Task: estimate the ωB97X-D3(BJ) result for gaseous GeF (name: fluorogermylidyne radical).
Answer: zero-point energy 0.042 eV and harmonic wavenumber 672 cm-1

Task: estimate the rev-vdW-DF2//r²SCAN+rVV10 result for the reaction O-H* + HfI4 → O-HfI3* + HI at a full inhibitor layer of butylphosphonic acid (bound by BuPO3H2 + OH* → PC4H10O3* + H2O; 3.4 per nm²), less one molecule per cell, on amorphous SiO₂ surface bearing 4.1 OH groups per nm² (1.45 nm² cell) (remark: not checked against measurements; one patch of a glass that a learned potential made; the slab has a lower form).
Answer: reaction energy (from the separated reactants to the adsorbed products) -0.36 eV

Q: What does rev-vdW-DF2 give for the band of the scissor of SiH2 bonded to Cl and Si (one mode per cell) at the reacting site after the step SiH2Cl2(g) → SiH2Cl* + Cl* (at an adatom and the nearest rest atom (bare Si and bare Si)) on clean Si(111)-2×2 with adatoms (1.5 nm² cell) (remark: the product may have lower forms)?
A: The harmonic wavenumber is 888 cm-1.

Task: estimate the r²SCAN result for AlB2-type LuB2 [P6/mmm] (r2SCAN structure).
Answer: mean Fermi velocity 7.61 ×10⁵ m/s